A Cl atom (bonded to Mo, and to Ti of the surface; one of 4 alike) of intact adsorbed MoCl5 on TiSi2(001) (Strukturbericht C54, clean surface) (coverage 0.64 per nm²) was studied in PBEsol ΔSCF on r2SCAN+rVV10 geometries (remark: its lab check passed, but had no case like this; the thin slab distorts; the surface is metastable, as it has a lower form; at best metastable, as a reacted form is lower), where its core-level Cl 2p3/2 binding energy (from the Fermi level, calibrated to one measured line) equals 198.64 eV. Zn randomly substituted for Mo in Mo in Im-3m, #229 (3.0 per 100 lattice sites) was studied in DFT (PBEsol), where its density of states at the Fermi level equals 0.56 states/(eV atom). the antipolar Pbca phase of Hf0.5Zr0.5O2 with Ho substituted on 12.5% of the cation sites and 3.12% of the O sites vacant for charge compensation (stress-free, one quasi-random Hf14Zr14Ho4O62 cell) was studied in r2SCAN+rVV10, where its mean Bader charge of Ho equals 2.21 e, its mean Bader charge of Hf equals 2.72 e, its mean Bader charge of Zr equals 2.68 e and its mean Bader charge of O equals -1.36 e. [Cr(SO4)(H2O)5]⁺(aq) + SO4²⁻(aq) ⇌ [Cr(SO4)2(H2O)4]⁻(aq) + H2O (ligand, in any protonation state: sulfate) was studied in PBE0-D3(BJ)/SMD//B3LYP-D4 with 12 explicit outer waters (remark: the same calculation in ωB97M-V/SMD missed its lab check; the method's mean absolute error on like measurements is 3.3 log units; a structure keeps a stray imaginary mode), where its log10 of the binding constant at 25 °C equals 7.0.